1. Co2RuSb4 [C2/m]: r2SCAN+rVV10 volume per atom 18.3 A^3/atom
2. Ca2GaSnN3 [Cm]: r²SCAN volume per atom 14.8 A^3/atom
3. LaZnO2 [Amm2]: r²SCAN volume per atom 14.6 A^3/atom
4. HfTi4V6O16 [R-3m]: r2SCAN+U volume per atom 11.6 A^3/atom
5. Li2Pt5Al [Immm]: r²SCAN volume per atom 14.1 A^3/atom
6. YTi3N5 [Cm]: r²SCAN volume per atom 11.7 A^3/atom
7. La2In3N5 [Cmc2_1]: r²SCAN volume per atom 17.7 A^3/atom
8. HfNb2O5 [P-1]: r²SCAN volume per atom 14.2 A^3/atom
9. GaNbWS5 [P1]: r2SCAN+rVV10 volume per atom 19.5 A^3/atom
10. SrAl3Ge2 [P4/nmm]: r²SCAN volume per atom 21.4 A^3/atom
11. Y2GeS [R-3m]: r2SCAN+rVV10 volume per atom 23.4 A^3/atom
12. Zn4CO [P1]: r²SCAN volume per atom 13.2 A^3/atom